Simulation summary

Gd<sub>2</sub>YN<sub>3</sub> (gadolinium yttrium nitride) [P-3m1, No. 164]; r2SCAN; net magnetization: 1.80 T
Pd3Cd [I4/mmm]; r2SCAN; volume per atom: 15.9 Å³ per atom
Ca<sub>2</sub>AgGe (calcium silver germanide) [Fm-3m, No. 225]; r2SCAN; DOS at the Fermi level: 0.49 per eV per atom
Pt<sub>12</sub>Ga<sub>3</sub>Si (platinum gallium silicide) [P4/mmm, No. 123]; r2SCAN; 3p-projected electron count per Si site in the occupied bands: 2.5; centre of gravity of the occupied Si 3p states with respect to the Fermi energy: -5.68 eV
Sr-Pd-Tl compound SrPd<sub>3</sub>Tl<sub>2</sub> [P6/mmm, No. 191]; r2SCAN; 4d-projected local density of states at the Fermi level per eV per strontium atom: 0.16; 4d-projected local density of states at the Fermi level per eV per palladium atom: 0.14; 6s-projected local density of states at the Fermi level per eV per thallium atom: 0.038; 6p-projected local density of states at the Fermi level per eV per thallium atom: 0.31
NiAs-type MnSb [P63/mmc]; r2SCAN; mean Bader charge on manganese atoms: 0.64 e; mean Bader charge on antimony atoms: -0.64 e
CaPt<sub>2</sub>Si<sub>2</sub> (calcium platinum silicide) [I4/mmm, No. 139]; r2SCAN; unscreened Drude plasma energy: 5.39 eV; smallest principal Drude plasma energy ħω_p: 4.89 eV; lowest bulk plasmon energy: 18.10 eV; localised surface plasmon Q factor (−ε<sub>1</sub>/ε<sub>2</sub>) for 633 nm light: 0.61; solar absorptivity of the opaque material: 36 %; luminous transmittance T<sub>lum</sub> for a 10 nm thin film: 44 %
Sr-Ir-Pd-Al compound SrIrPdAl<sub>5</sub> [Imm2, No. 44]; r2SCAN (remark: metallic, and in good metals electrons carry most of the heat); B/G: 1.78; P-wave velocity V<sub>P</sub>: 4.94 km s⁻¹; transverse sound velocity: 2.80 km s⁻¹; mean sound velocity v<sub>m</sub>: 3.12 km s⁻¹; Debye temperature: 348 K; amorphous limit of the lattice thermal conductivity: 0.83 W/m·K